Calculated properties

Br atom transfer from adsorbed MoOBr4 to the Si-terminated Mo5Si3(110) surface, leaving MoOBr3* by rev-vdW-DF2 → stretched Mo-Br bond length in the TS geometry (bond breaking) 3.16 Å, magnitude of the TS imaginary frequency with the slab atoms held fixed 61 cm-1, net charge on the adsorbate at the saddle point (Bader partitioning) -1.97 e, ZPE correction to the forward barrier -0.01 eV
hexagonal boron nitride, hydrogen interstitial, M_tot = 0 μ_B at q = +1, M_tot = 1 μ_B at q = 0 by DD-r²SCAN (remark: one charge is never the lowest (negative U)) → charge-state transition level (+1/0) referenced to the VBM 4.20 eV, donor ionization energy (+1/0) 2.53 eV
aqueous acid etch step on an oxidized Ti nitride surface (cluster TiF3-NH2, Ti-N bond hydrolyzed with H3O⁺), extra explicit H2O: 3, etchant: 1 mol/L, reaction type: hydrolysis by DLPNO-CCSD(T)/CBS//B3LYP-D4 plus ωB97M-V/SMD solvation (remark: this method missed its lab check; includes the metal's uptake of water; the metal may hold too few waters) → Gibbs energy change ΔG for forming the prereaction complex from the separated reactants at 25 °C -93.7 kJ/mol, ΔG(separated reactants → TS) at 25 °C for Ti–N rupture -29.7 kJ/mol, ΔG of the product complex vs. separated reactants (25 °C) -125.0 kJ/mol
single adsorbed silver atom on (110)-oriented tantalum strained 3% in biaxial tension by GGA-PBEsol (remark: not checked against measurements) → ΔE_hop, easy direction 0.310 eV
a-GaZnO (Ga:Zn = 1:1), O atom (bonded to 1 Ga and 3 Zn; 2.31 Å from the defect) at interstitial H (charge -1; as H on metal; nearest metals Ga at 1.5 Å, Zn at 2.1 Å, Ga at 2.7 Å, Zn at 2.9 Å and Ga at 3.1 Å) by HSE06 on r²SCAN geometries (remark: such values missed their lab check; a learned potential made the glass; usually not the lowest form at this charge) → ¹⁷O NMR quadrupolar coupling parameter C_Q -2.49 MHz
Y2O3(111) (bixbyite, Ia-3, fluorinated surface, 3.1 F/nm²), ligand transfer F* + SiHCl(CH3)2 → Cl* + SiHF(CH3)2, which hands Cl to a top Y atom (originally bonded to 3 O and 3 F), 1.94 nm² slab cell by transition-state theory on ωB97M-V//r²SCAN+rVV10 (remark: r2SCAN+rVV10 missed its lab check on barriers) → log10 of the rate per empty site in s⁻¹ for gas-phase reactant at 1 Torr crossing the barrier at 150 °C -4.8, log10 of the rate per empty site in s⁻¹ for gas-phase reactant at 1 Torr crossing the barrier at 250 °C -3.8, log10 of the rate per empty site in s⁻¹ for gas-phase reactant at 1 Torr crossing the barrier at 350 °C -3.0
3C-carborundum, substitutional nickel on the silicon site, 3C polytype, charge 0, spin 1, about Cs symmetry, nucleus: Si with 4 C at 1.88 to 1.90 Å, 3.09 Å from the atom with the most spin by DD-PBE0 on HSE06 geometries → N↑ − N↓ in the atom's Voronoi cell 0.004 electrons
hexagonal lanthanum(III) oxide, substitutional silicon on the lanthanum site complexed with substitutional yttrium on the lanthanum site, charge 0, spin 1/2, about Cs symmetry, nucleus: Y with 7 O at 2.19 to 2.96 Å and 1 Si at 3.19 Å, part of the defect and with the most spin by HSE (remark: this charge is never the stable one; the isotropic part lacks core polarization) → ⁸⁹Y isotropic hyperfine coupling constant -17.3 MHz, anisotropic ⁸⁹Y hyperfine parameter b (A∥ = a + 2b) -0.97 MHz
wurtzite zinc(II) oxide (P6_3mc, #186), substitutional silver on the zinc site complexed with substitutional lithium on the zinc site, ground-state configuration in each charge state by r²SCAN (remark: the pair may not be bound; not checked against measurements) → charge-state transition level (-1/-2) referenced to the VBM 1.07 eV, pressure dependence of the (-1/-2) level above E_V, d(E_T − E_V)/dP 5 meV/GPa, d(E_C − E_T)/dp, -1/-2 level 5 meV/GPa
single Co interstitial in H-free a-SiOC containing 9% C, q = +2 e, Fermi level in mid-gap, arithmetic mean over the global-minimum sites of the cells by r²SCAN+rVV10 on r²SCAN geometries (remark: not checked against measurements; the glass is a bond-switching model) → solution energy relative to bulk Co 3.86 eV, solution energy with a gas-phase Co atom as reference -1.03 eV
a-InGaO (In:Ga = 1:2), In atom (bonded to 5 O; to 6 O without the defect; 2.06 Å from the defect) at an O vacancy (charge +2; the missing O was bonded to 1 In and 2 Ga; nearest metals Ga at 1.8 Å, In at 2.1 Å, Ga at 2.6 Å, Ga at 3.2 Å and In at 3.3 Å) by r²SCAN (remark: such values missed their lab check, which had only other elements; a learned potential made the glass; includes a lasting rearrangement of the glass) → nuclear quadrupole interaction constant C_Q(¹¹⁵In) -266 MHz, EFG asymmetry parameter η 0.89
substitutional Cu at an Al site of the coincidence interface joining Al-terminated θ-phase CuAl2(001) to N-terminated WC-structured TaN(0001), 1 antisite/1.08 nm², 3:15 surface-cell match, twist angle 15°, strain in TaN of 0.1% and -3.7% by r²SCAN (remark: not checked against measurements; an idealized interface, with no sites tried inside the TaN) → solute binding energy at the most stable site relative to a substitutional site in bulk CuAl2, negative if bound -0.67 eV
monoclinic ZrO2 (P21/c), Sr on Zr's site, charge -1, spin 1/2, about C1 symmetry, nucleus: Zr with 7 O at 1.98 to 2.34 Å, 2.11 Å from the atom with the most spin by r²SCAN on HSE06 geometries (remark: this charge is never the stable one; the isotropic part lacks core polarization; in a test radical the isotropic part was over 25% off the all-electron value) → ⁹¹Zr dipolar hyperfine term T (A∥ = a_iso + 2T) -1.11 MHz
a Si dangling bond (backed by two Si and one O) near the interface of HfSiO4 on Si(001), 0.7 Å into the Si from interface 1, the upper (001) face of Si against HfSiO4, total charge 0, reaction: Si-H + HCl → Si-Cl + H2 by HSE06 + transition-state theory with a kT/h prefactor (remark: one path at one site in one model; not checked against measurements) → log10 of the ZPE-corrected forward rate constant in s⁻¹ at 125 °C 4.3, log10 of the ZPE-corrected forward rate constant in s⁻¹ at 400 °C 8.1
beta-Ga2O3 (C2/m), Ca on Ga's site next to In on Ga's site, charge -1, on the Ga site with 6 O at 1.94 to 2.07 Å, atom: O with 2 Ga at 1.83 to 2.00 Å, 1 In at 2.17 Å and 1 Ca at 2.27 Å, 2.2 Å from the defect by HSE06 ΔSCF on r²SCAN geometries (remark: such values missed their lab check) → O 1s core-level shift relative to the same site in the perfect crystal -0.81 eV, O 1s XPS chemical shift vs. the mean of all oxygen sites in the defect-free crystal -0.71 eV
mono-H-terminated Ge(111), one H per top-layer Ge, etch step (*Ge)GeCl3 + Cl(g) → *Ge• + GeCl4(g) (Cl• breaking the last Ge-Ge back bond; once the site has reacted with 2 HCl), 1.25 nm² slab cell by rev-vdW-DF2//r²SCAN+rVV10 (remark: not checked against measurements; its electronic state is in doubt) → energy change on desorption of the gaseous product 0.35 eV
InGaZnO4 (P2/m), Si on Ga's site next to interstitial F, with its cations ordered, net spin 2 μB at charge +2 and 1 μB at charge +1 by HISS (remark: the same atoms are lower as another defect; the pair isn't bound at some charges; such values missed their lab check) → full width at half maximum of the emission band at 0 K for electron capture at charge +2 0.54 eV
SiF3–N(CH3)2 + H2O (aqueous Si–N cleavage, SiCN cluster model), in neat water with 3 additional explicit waters, associative route by ωB97M-V/C-PCM//B3LYP-D4 (remark: this method missed its lab check; ωB97M-V's Si-N barriers are far below those from measured etch rates) → maximum Gibbs energy rise from the reactants or any minimum to a later transition state at 25 °C 42.2 kJ/mol, common logarithm of the transition-state theory (TST) rate per bond per second in pure water at 25 °C 5.4
shorted FeCAP made of (001)-oriented Pca21 Hf0.5Zr0.5O2 and (0001)-oriented, molybdenum-terminated MoN electrodes, idealized single-domain stack with sharp interfaces, ordered alloy film of 8 cation planes, its in-plane lattice imposed on MoN (NiAs prototype), polarization taken as the change from cubic fluorite by r²SCAN+rVV10 (remark: the same calculation in HSE06 missed its lab check; the electrode is strained by up to 8.1%) → conduction-band offset from the electrode Fermi level (P away from the interface) 1.28 eV, electron SBH at the interface on the head side of the polarization vector 2.24 eV, p-type SBH (polarization away from the interface) 3.34 eV, E_F − E_V at the interface that the polarisation points towards 2.38 eV
the reaction CCCHCHO* + O* → CCCHCO* + OH* on Rh(100) by rev-vdW-DF2 (remark: not checked against measurements) → Δ_rE for separately adsorbed species -0.03 eV
SiF4/GaAs(110) adsorption system with a bare substrate, adsorbed without dissociation, 0.74/nm² by r²SCAN+rVV10 → smallest interatomic distance between non-bonded adsorbate F and surface Ga atoms 2.84 Å, largest change in Si-F bond length on adsorption 0.010 Å
Hf(NH3)Cp2 adsorbed on Hf/N-terminated HfN(100) by rev-vdW-DF2 (remark: this method missed its lab check; some starts fell apart, so it may be short-lived) → ΔE_form (ref. Hf(s), CH4(g), NH3(g), H2(g)) 8.24 eV
SiH3N(CH3)2 on NiSi(111), Ni/Si-terminated, precovered with EtCp at 1.9 nm⁻², slab cell with a surface area of 1.54 nm² by RPBE//rev-vdW-DF2 (remark: the same calculation in rev-vdW-DF2 missed its lab check on clean surfaces; an adsorbed state may be short-lived; it may split as it lands; the clean surface's cell may differ in width) → adsorption energy relative to that on the clean surface (positive = destabilized) 0.69 eV
reaction Sc(acac)3* → Sc(CH3C(O)CHC(CH2)O)(acac)2* + H* on Al/Sc-terminated Al3Sc(111) precovered with 4.9 CH3 per nm², 2.03 nm² cell, acac: acetylacetonate by harmonic transition-state theory on RPBE//rev-vdW-DF2 (remark: may be too fast, as any rise to the separated fragments isn't counted; the reactant is unbound in this method, so this means little) → 200 °C forward rate constant, log10(k/s⁻¹) 1.8, 300 °C forward rate constant, log10(k/s⁻¹) 3.8, 400 °C forward rate constant, log10(k/s⁻¹) 5.2
O-adsorbed Au(111) (θ = 1.1 O/nm², initially adsorbate-free surface), reaction O(g) → O(surface), 0.87 nm² slab cell by r²SCAN+rVV10 (remark: this method missed its lab check) → average reaction energy from zero to this coverage -3.04 eV
a-In–Ga–Zn–O with cation ratio In:Ga:Zn = 1:1:4, Zn atom (bonded to 4 O; 3.16 Å from the defect) at an O vacancy (charge +2; the missing O was bonded to 1 Ga and 2 Zn; nearest metals Zn at 2.1 Å, Zn at 2.3 Å, Ga at 2.9 Å, Zn at 3.1 Å and Zn at 3.2 Å) by LAK on r²SCAN geometries (remark: such values missed their lab check; a learned potential made the glass; the sign means little, as η is near 1) → ⁶⁷Zn quadrupole coupling constant (C_Q) 14.5 MHz
unmodified iridium (111), ordered monolayer of the alkyne C6H10 (R-C≡CH → RCC* + ½ H2, R = butyl), 5.24 × 10¹⁴ molecules/cm², 1 per cell by rev-vdW-DF2 (remark: this kind of calculation missed its lab check; such changes were mostly too negative) → work function change upon coating -2.62 eV
adsorbate-free Si(100)-p(2×2) with tilted Si–Si dimers, etch step CF3I(g) → CF3 (on 1 Si) + I (on 1 Si) (CF3I breaking its C-I bond), A_cell = 1.18 nm² by r²SCAN+rVV10 (remark: not checked against measurements) → forward barrier from the adsorbed state 0.32 eV, ΔE‡ measured from the separated reactants -0.40 eV, reverse activation barrier 3.02 eV
Ga_As near the HfO2/GaAs(110) interface, 3.1 Å into the GaAs from interface 1, the upper (110) face of GaAs against HfO2, site bonded to 4 Ga by HISS (remark: one site in one model; the same calculation in HSE06 missed its lab check) → trap energy E_T − E_V for the 0/-2 transition, with respect to the GaAs valence band 0.90 eV
a-InZnO (In:Zn = 5:1), Zn atom (bonded to 4 O; 3.96 Å from the defect) at an O vacancy (charge +2; the missing O was bonded to 3 In; nearest metals In at 2.2 Å, In at 2.4 Å, In at 2.7 Å, Zn at 2.9 Å and In at 3.4 Å) by r²SCAN (remark: not checked against measurements; a learned potential made the glass; without the cell's charged background, about 0.2 eV higher per unit of positive charge; with the core hole its sign may differ) → ΔE_B(Zn 1s, initial state) with respect to the pristine-film Zn average -0.02 eV, initial-state contribution to the Zn 1s binding energy shift, referenced to the same atom with no defect present 0.43 eV
surface reaction SiHCl3_ad → SiHCl2_ad + Cl_ad on Si-terminated MoSi2(112) (tetragonal phase) in the presence of 12.1 coadsorbed O per nm², slab cell with a surface area of 1.24 nm² by r²SCAN+rVV10//rev-vdW-DF2 (remark: the same calculation in rev-vdW-DF2 missed its lab check on clean surfaces' barriers; the layer has a lower arrangement that the search missed; the surface itself rearranges; may include a further rebuilding of the surface; the barrier may be too low, as DFT didn't follow the whole path) → apparent activation energy relative to the gas-phase reactant 0.83 eV
tetragonal ordered Mg0.5Zn0.5Se (P-4m2, #115), substitutional antimony on the zinc site, alloy with an ordered atomic arrangement by r²SCAN+rVV10 → shortest Sb–Se separation, defect charge 0 2.72 Å, Sb displacement from the ideal lattice site, charge state 0 0.80 Å, shortest Sb–Se separation, defect charge -1 2.76 Å, Sb displacement from the ideal lattice site, charge state -1 0.94 Å